With ωB97X-D3(BJ), we obtain for gaseous AlCl(NH2)2⁺ (doublet, cation of: diamidochloroaluminium) a lowest spin population on any coordinated NH2 group from Hirshfeld analysis of 0.08 and a maximum integrated Hirshfeld spin density on one amido group of 0.89.
With ωB97X-D3(BJ), we obtain for gaseous GeF(NH2)2 (name: diamidofluorogermanium) a lowest spin population on any coordinated NH2 group from Hirshfeld analysis of 0.11 and a maximum integrated Hirshfeld spin density on one amido group of 0.18.
Calculations on gaseous GeMe(NH2)3⁺ (doublet, cation of: triamino(methyl)germane) with ωB97X-D3(BJ) yield a lowest spin population on any coordinated NH2 group from Hirshfeld analysis of 0.00 and a maximum integrated Hirshfeld spin density on one amido group of 0.50.